Calculated properties

- Ag$_{2}$SbSe$_{3}$ in No. 62, (0 1 3) slab: r2SCAN+rVV10 surface energy per unit area 0.51 J/m²
- ferrotapiolite (FeTa$_{2}$O$_{6}$), (1 0 1) slab: r2SCAN surface energy per unit area 1.25 J/m²